First-principles data

Compound; Space group; System; Functional; Result
Hf2Zr2O (hafnium zirconium oxide); P4/mmm, #123; temperature: 1200; PET-MAD; difference between the largest and the smallest expansion along the cell's axes, from 300 K to 1200 K, in dynamics under a universal potential 7.6 10⁻⁶/K
Sc12Al11AsN24; Pm, #6; -; HSE; calculated band gap 2.50 eV
Cu8GaAl7O16 (copper gallium aluminum oxide); R-3m, #166; -; B3LYP; volume 10.3 Å³ per atom
Ba4H6O; P63mc, #186; (10-10) surface; r²SCAN; ionization potential 4.42 eV
Ruddlesden-Popper Sr3Hf2O7; Cmc21, #36; -; HSE; calculated band gap 5.84 eV
TmAgMo2O8; P4/nnc; -; HSE; "density 6.23 g/cm³; energy above competing phases 23 meV/atom"
Nd5Te7; C2/m; -; r2SCAN+rVV10; volume 34.6 Å³ per atom
Hf3TaAl2C2 (hafnium tantalum aluminum carbide); P3m1, #156; -; LDA; bulk modulus 165 GPa